Simulation summary

When MoRh6Sn in P4/mmm, tetragonal is calculated with LDA, the calculated E_gap is 0.00 eV.
When AuTaO3 in R-3c, rhombohedral (cell parameters taken from AgTaO3) is calculated with HSE06 (remark: doubtful: two programs disagree under PBEsol), the min. optical phonon freq. at Γ (imag. as negative) is -65.08 1/cm.
We ran r2SCAN+rVV10 on calcium stannate in C2/m, monoclinic and found that its mean Ca-site bond distance (CN = 3) is 2.244 Å.
We ran r2SCAN on TiNiIn5 in P4/mmm, tetragonal and found that its density ρ is 7.943 g/cm3, its nearest-neighbor distance averaged over all atoms is 2.784 Å, its unit-cell edge length a is 4.461 Å, its unit cell dimension c is 7.151 Å and its mean radius of the first coordination shell around the indium site is 3.023 Å.
When ZrSnO4 in P2_1/c, monoclinic is calculated with PET-OMat-S (machine-learned potential), the Tr(κL)/3 at 300 K is 13.60 W/(m·K) and the mean κ_lat of the monoisotopic crystal at T = 300 K is 13.84 W/(m·K).
We ran r2SCAN+SOC on LaCu2SnGe in I4mm and found that its volume per atom is 19.9 A^3/atom.
When Sb4Se3 in R-3m, rhombohedral (pressure: 3 GPa) is calculated with optPBE-vdW, the volume per atom is 27.6 A^3/atom.
We ran HSE06 on Ga2GeTe in I-42d (+1% biaxial strain in the (001) plane) and found that its volume per atom is 27.1 A^3/atom.